Computed values

A vacancy–Cd defect pair (VN–CdGa) in GaN (charge +1, spin 1/2, about Cs symmetry, nucleus: Ga with 3 N at 1.89 to 1.90 Å, 3.18 Å from the atom with the most spin, mean of 2 alike) was studied in r2SCAN on HSE06 geometries (remark: this charge is never the stable one), where its quadrupole coupling eQVzz/h of ⁶⁹Ga equals 77.7 MHz and its net spin on the atom (in its Voronoi cell) equals 0.141 electrons.